Calculations on the neutral tellurium vacancy (V_Te) in a sheet of HfZrS2Te2 (36-atom cell) with DFT-r2SCAN yield a calculated largest gap near E_F of 0.533 eV and a calculated gap between the highest occupied and lowest unoccupied levels of 0.000 eV.
Calculations on a two-dimensional crystal of Sb4Se3Te3 with DFT-PBEsol yield a calculated largest gap near E_F of 0.543 eV and a calculated gap between the highest occupied and lowest unoccupied levels of 0.543 eV.